Compound, Space group, Method, Hole conductivity effective mass (directional harmonic mean) [m_e]
Mg3CdZn4O8, Pm, PBEsol+D3(BJ), 0.675